compound	case	method	remark	result
gas-phase protonolysis TS for B(CH3)(NH2)2 + NH3 → B(NH2)3 + CH4	via the spin-singlet route	ωB97X-D3(BJ)	-	absolute frequency of the imaginary mode 1591 cm-1; boron–hydrogen interatomic distance for the additional bond joining the reactants 1.57 angstrom; Mayer bond order of the additional B–H bond between the two reactants 0.16; net charge of the first reactant fragment from Hirshfeld population analysis -0.16 e
amorphous Ga-Zn-O with Ga:Zn = 5:1	Ga atom (neighbours O at 1.82, 1.84, 1.87 and 1.93 Å; nearest metal Ga at 3.03 Å; 3.8 Å from the defect) at an O vacancy holding one H (charge 0; as H on metal; the missing O was bonded to 3 Ga; nearest metals Ga at 1.8 Å, Ga at 1.9 Å, Ga at 2.5 Å, Ga at 3.0 Å and Zn at 3.0 Å)	HSE06 on r2SCAN geometries	a learned potential made the glass; this form is never the stable one in HSE06	s-like net spin within the atom's PAW radius -0.002 electrons; p-electron spin moment of the atom within its PAW sphere -0.001 electrons; nd↑ − nd↓ in the atom's PAW sphere 0.001 electrons